First-principles data

[r2SCAN+SOC] Zr3Sc3Ru2Pd4 (space group I4/mmm), +1.6% biaxial strain in the (110) plane (remark: doubtful): E_strained − E_unstrained = 7.049 meV per atom
[WC] ordered Mg0.5Zn0.5O (space group Cmmm, #65), +0.5% biaxial strain in the (001) plane: E_strained − E_unstrained = 0.262 meV per atom, average of the two in-plane principal stresses (tension taken as positive) = 0.638 GPa
[DFT (r2SCAN)] BiCdSrF (space group P4/nmm, #129), -1% uniaxial strain along [110]: E_strained − E_unstrained = 0.331 meV per atom, uniaxial normal stress (compression negative) = -0.431 GPa
[PET-MAD-S 1.6 (machine-learned potential)] Zr3C2 (space group P-3m1, #164), -0.75% biaxial strain in the (11-20) plane: E_strained − E_unstrained = 1.447 meV per atom, average of the two in-plane principal stresses (tension taken as positive) = -1.950 GPa